{"compound": "bare TiN(100) surface relative to an amorphous Si₃N₄ surface with NH₂ and NH densities of 4.3 and 4.3 nm⁻²", "system": "initial uptake of (2,4-dimethylpentadienyl)(ethylcyclopentadienyl)ruthenium after the inhibitor ethanol (100 Pa; a full layer wherever it stays), precursor at 10 Pa", "method": "transition-state theory on r²SCAN+rVV10 (no better than guessing on published processes)", "remark": "this method missed its lab check on sticking probabilities; first steps on ideal surfaces, not a film's selectivity; one patch of a glass that a learned potential made; the slab has a lower form; this approach missed its lab check on selectivity; uptake on Si3N4 is rough; uptake on TiN(100) is rough", "log10 of the uptake rate on TiN(100) over that on Si₃N₄ at 250 °C": -45.8, "log10 of the uptake rate on TiN(100) over that on Si₃N₄ at 350 °C": -39.4}